DFT results

Q: What does DFT-r2SCAN give for tetragonal W$_2$Mn$_3$CoGa$_2$ intermetallic (I4mm) (remark: doubtful: the cell and its end members may not have kept one structure)?
A: The energy of mixing from WCo2Ga and WMn2Ga in the P4/mmm structure is 89.59 meV/atom.